Simulation summary

formula; symmetry; system; theory; surface energy [J/m²]
thorianite (ThO2); -; (110) face, terminated by half a plane of ThO2, with ThO2 beneath; r2SCAN; 1.24
PdSn4; Ccce; (001) surface, ending in 2 Sn over Pd; r2SCAN; 0.65